Computed values

Ag3Cr(NH3)6(CN)6·2H2O [P-1]
functional: r2SCAN+rVV10 shifted to the HSE06 gap
refractive index at long wavelengths: 1.72
electronic permittivity: 2.97
refractive index at 589 nm: 1.76
birefringence at long wavelengths: 0.090
birefringence at 589 nm: 0.082
Abbe number: 27